Simulation summary

1. CoI$_6$Np [C2/m]: hybrid DFT (HSE06) max. abs. magnetic moment per Np atom (within atomic spheres) 3.13 μB, max. abs. magnetic moment per Co atom (within atomic spheres) 2.64 μB
2. CuFe$_3$O$_{16}$P$_4$ [Pm]: hybrid DFT (HSE06) max. abs. magnetic moment per Fe atom (within atomic spheres) 4.05 μB, max. abs. magnetic moment per O atom (within atomic spheres) 0.10 μB
3. Cr$_2$InMnO$_6$ [P1]: hybrid DFT (HSE06) max. abs. magnetic moment per Mn atom (within atomic spheres) 3.39 μB, max. abs. magnetic moment per Cr atom (within atomic spheres) 2.43 μB
4. vanadium(III) oxide [P2$_1$/c]: hybrid DFT (HSE06) max. abs. magnetic moment per V atom (within atomic spheres) 1.53 μB; vs measured: V2O3 (monoclinic, C2/c): ordered moment 1.2 μB (for V, low-temperature insulating phase)
5. Br$_6$FLi$_4$Mo [F-43m]: hybrid DFT (HSE06) max. abs. magnetic moment per Mo atom (within atomic spheres) 2.25 μB
6. Ag$_3$Cl$_2$F$_6$Fe [C2/m]: hybrid DFT (HSE06) max. abs. magnetic moment per Fe atom (within atomic spheres) 4.06 μB, max. abs. magnetic moment per Ag atom (within atomic spheres) 0.46 μB, max. abs. magnetic moment per Cl atom (within atomic spheres) 0.24 μB
7. C$_2$MnO$_6$Tl [P-1]: hybrid DFT (HSE06) max. abs. magnetic moment per Mn atom (within atomic spheres) 3.40 μB
8. FeO$_6$RhTe [P4$_2$nm]: hybrid DFT (HSE06) max. abs. magnetic moment per Fe atom (within atomic spheres) 4.04 μB
9. In$_3$MnO$_6$ [R-3]: hybrid DFT (HSE06) max. abs. magnetic moment per Mn atom (within atomic spheres) 4.24 μB
10. TlSrCeCl6 [No. 163]: hybrid DFT (HSE06) max. abs. magnetic moment per Ce atom (within atomic spheres) 0.98 μB
11. CdMnCl4 [R-3m]: hybrid DFT (HSE06) max. abs. magnetic moment per Mn atom (within atomic spheres) 4.53 μB
12. CsFeLuO$_3$ [Cmcm]: hybrid DFT (HSE06) max. abs. magnetic moment per Fe atom (within atomic spheres) 3.22 μB
13. AcNiO$_6$Tc [P312]: hybrid DFT (HSE06) max. abs. magnetic moment per Ni atom (within atomic spheres) 1.68 μB
14. Ni2GaO2(BO3) [Pbam]: hybrid DFT (HSE06) max. abs. magnetic moment per Ni atom (within atomic spheres) 1.71 μB, max. abs. magnetic moment per O atom (within atomic spheres) 0.12 μB
15. Zn2MnTa2O8 [C2/c]: hybrid DFT (HSE06) max. abs. magnetic moment per Mn atom (within atomic spheres) 4.25 μB
16. F$_4$YbZn [P2$_1$/c]: hybrid DFT (HSE06) max. abs. magnetic moment per Yb atom (within atomic spheres) 0.50 μB